Computed values

compound; symmetry; case; functional; remark; average DOS within approximately ±0.4 eV of the Fermi level [states/eV per atom]
Ti2Zn3Al3; Pmmm; neutral Zn monovacancy (next to 6 Al, 4 Ti and 2 Zn), supercell of 32 atoms; PBEsol; doubtful: the average over energy may be far from the value at the Fermi level itself, and can even change the other way; 0.408
Y3PS2; C2/m; -; N12; -; 0.367